| Formula | Symmetry | System | Method | Remark | Result | expt. |
|---|---|---|---|---|---|---|
| diamond cubic Si | Fd-3m | - | r2SCAN+D3 | - | highest Γ-point phonon frequency including LO-TO splitting 524 cm⁻¹ | zone-centre LO phonon = 63 meV (300 K) |
| ilmenite-type MgTiO$_{3}$ | - | - | PBE | - | highest Γ-point phonon frequency including LO-TO splitting 778 cm⁻¹ | - |
| sulvanite Cu$_{3}$VS$_{4}$ | - | - | revPBE | - | highest Γ-point phonon frequency including LO-TO splitting 438 cm⁻¹ | - |
| xenotime YPO$_{4}$ | - | - | PBE | - | highest Γ-point phonon frequency including LO-TO splitting 1135 cm⁻¹ | - |
| NiWO$_{4}$ | P2/c | - | LDA | - | highest Γ-point phonon frequency including LO-TO splitting 826 cm⁻¹ | - |
| rock-salt CaSe | - | - | PBE | - | highest Γ-point phonon frequency including LO-TO splitting 253 cm⁻¹; ω$_{LO}$(Γ) 253 cm⁻¹ | zone-centre LO phonon = 220 cm⁻¹ |
| gahnite (ZnAl$_{2}$O$_{4}$) | - | - | PBEsol | - | highest Γ-point phonon frequency including LO-TO splitting 804 cm⁻¹ | - |
| beta-PbF$_{2}$ | - | - | PBE | - | highest Γ-point phonon frequency including LO-TO splitting 309 cm⁻¹; ω$_{LO}$(Γ) 309 cm⁻¹ | zone-centre LO phonon = 338 cm⁻¹ (fluorite, 298 K) |
| CsCl-type CsI | - | - | PBE0 | - | highest Γ-point phonon frequency including LO-TO splitting 81.7 cm⁻¹; ω$_{LO}$(Γ) 81.7 cm⁻¹ | zone-centre LO phonon = 85 cm⁻¹ (CsCl type, infrared reflectivity oscillator fit) |
| zircon-type HoPO$_{4}$ | - | - | r2SCAN | - | highest Γ-point phonon frequency including LO-TO splitting 1189 cm⁻¹ | - |
| monoclinic LaVO$_{4}$ | - | - | r2SCAN+D4 | - | highest Γ-point phonon frequency including LO-TO splitting 948 cm⁻¹ | - |
| cubic SiP$_{2}$O$_{7}$ | Pa$\bar{3}$ | - | r2SCAN+rVV10 | - | highest Γ-point phonon frequency including LO-TO splitting 1364 cm⁻¹ | - |
| TbPO$_{4}$ | I4$_{1}$/amd | - | HSEsol | - | highest Γ-point phonon frequency including LO-TO splitting 1216 cm⁻¹ | - |
| honeycomb Na$_{2}$IrO$_{3}$ | - | - | optB88-vdW | the same as without the splitting, since it is a metal in optB88-vdW | highest Γ-point phonon frequency including LO-TO splitting 525 cm⁻¹ | - |
| Cr2O3 | R-3c | - | PBEsol+U, on the crystal relaxed again in that | - | highest Γ-point phonon frequency including LO-TO splitting 713 cm⁻¹ | - |
| orthorhombic PdSe2 | Pbca | - | LDA | the same as without the splitting, since it is a metal in LDA | highest Γ-point phonon frequency including LO-TO splitting 195 cm⁻¹ | - |
| YAG (Y3Al5O12) | Ia-3d | - | HSE06+D3 | - | highest Γ-point phonon frequency including LO-TO splitting 892 cm⁻¹ | - |
| Sc3CrO6 | R-3 | - | r2SCAN | with HSE06's ε∞ | highest Γ-point phonon frequency including LO-TO splitting 756 cm⁻¹ | - |
| rock-salt TmTe | Fm-3m | 4f electrons in the valence | PBEsol | the same as without the splitting, since it is a metal in PBEsol | highest Γ-point phonon frequency including LO-TO splitting 133 cm⁻¹ | zone-centre LO phonon = 146 cm⁻¹ (IR reflectivity) |
| δ-TiN | - | - | HSE06+D3 | the same as without the splitting, since it is a metal in HSE06+D3 | highest Γ-point phonon frequency including LO-TO splitting 588 cm⁻¹ | - |
| cubic SrF$_{2}$ | Fm$\bar{3}$m | - | HSEsol | - | highest Γ-point phonon frequency including LO-TO splitting 394 cm⁻¹; ω$_{LO}$(Γ) 394 cm⁻¹ | zone-centre LO phonon = 383 cm⁻¹ (300 K) |
| 1T-VSe2 | P-3m1 | - | AM05 | it relaxed far from the starting structure; the same as without the splitting, since it is a metal in AM05 | highest Γ-point phonon frequency including LO-TO splitting 371 cm⁻¹ | - |
| rutile SnO$_{2}$ | - | - | r2SCAN, harmonic | - | highest Γ-point phonon frequency including LO-TO splitting 764 cm⁻¹ | - |
| wurtzite AlN | P63mc | - | revPBE | - | highest Γ-point phonon frequency including LO-TO splitting 872 cm⁻¹ | zone-centre LO phonon = 27.5 THz |